* WMo3N2 in Imm2, (100) surface, 8.4 Å film: RPBE (remark: doubtful: it includes the strain energy of another functional's geometry) specific surface energy 1.8 J m⁻²
* Au2AgSn in Cmcm, No. 63, (001) facet, t_film = 9.8 Å: optB88-vdW (remark: doubtful: it includes the strain energy of another functional's geometry) specific surface energy 0.6 J m⁻²
* dhcp Cu, (0001) facet, t_film = 10.3 Å: PW91 (remark: doubtful: it includes the strain energy of another functional's geometry) specific surface energy 1.2 J m⁻² [measured: Cu (Fm-3m): mean surface energy 1.725 J/m² (crystal-vapour)]
* ordered Sr0.5Ca0.5H2 in Pmn21, No. 31, (100) facet, t_film = 5.6 Å: PBE specific surface energy 0.6 J m⁻²
* CeSn3 in Pm-3m, (111) surface, 10.9 Å film: PBE specific surface energy 0.6 J m⁻²
* Li2RuSb2 in Cmcm, No. 63, (010) facet, t_film = 21.0 Å: LDA specific surface energy 0.2 J m⁻²
* Ga3P2Sb in P3m1, No. 156, (11-20) facet, t_film = 4.0 Å: LDA specific surface energy 0.6 J m⁻²
* ordered CoGe0.5Si0.5 in P21, No. 4, (100) facet, t_film = 4.5 Å: MACE-MPA-0 (machine-learned potential) specific surface energy 1.4 J m⁻²
* Ge2Sb2Te5 in Cm, No. 8, (010) facet, t_film = 12.0 Å: LAK (remark: doubtful: it includes the strain energy of another functional's geometry) specific surface energy 0.1 J m⁻²
* Ga3As2Sb in P3m1, (11-20) surface, 4.1 Å film: SevenNet-0 (machine-learned potential) specific surface energy 0.3 J m⁻²
* MnBi in P63/mmc, No. 194, (10-10) facet, t_film = 14.6 Å: PBEsol specific surface energy 0.8 J m⁻²
* TiCrN2 in P4/mmm, (110) surface, 8.3 Å film: PET-OMat-S (machine-learned potential) specific surface energy 0.9 J m⁻²